DFT results

α-LiSiNO, (100) facet, 5.2 Å slab
functional: GGA-PBE
computed lowest direct bandgap: 3.446 eV